compound, symmetry, system, method, remark, result
amorphous In-Ga-Zn oxide (In:Ga:Zn = 2:1:1), -, "O atom (neighbours Zn at 1.88 Å (which has 4 O), Zn at 1.89 Å (4 O), In at 2.09 Å (6 O)), defect-free, quenched sample 3, 1 eV broadening, energy scale calibrated to ZnO's measured peak", r2SCAN with half a core hole, such values missed their lab check; a learned potential made the glass, onset of the O K-edge absorption (where the cross-section reaches 0.25 Mb) 531.72 eV; centroid of the O K-edge absorption (over 528 to 548 eV) 538.62 eV; peak energy of the O K-edge absorption (1st of 3 peaks) 534.5 eV; peak energy of the O K-edge absorption (2nd of 3 peaks) 537.5 eV; peak energy of the O K-edge absorption (3rd of 3 peaks) 539.0 eV
iridium, "Fm-3m, no. 225", substitutional Al dopant (Al_Ir), PBEsol + defect scattering theory, spin-orbit coupling would change it, residual resistivity in the dilute limit 3.79 μΩ cm per at.%
"calcium- and titanium-codoped wurtzite GaN, with 25% and 25% of cation sites occupied, respectively", -, "stress-free, Ga24Ca12Ti12N48 SQS supercell, one configuration", r²SCAN, the same calculation in r2SCAN+rVV10 missed its lab check, optical permittivity perpendicular to c 6.07; optical permittivity along c 6.12
rutile tin dioxide, -, "Y on the Sn site (Y_Sn), defects of charge -1 at 1×10²⁰ cm⁻³, no scattering by free electrons or holes, mean over crystal directions", r2SCAN + T-matrix and Boltzmann transport, this method missed its lab check on dopants that give free carriers; the defect's scattering is probably a little low, lattice thermal conductivity at 200 K 62.8 W/(m K); lattice thermal conductivity at 400 K 29.3 W/(m K); lattice thermal conductivity at 600 K 19.1 W/(m K)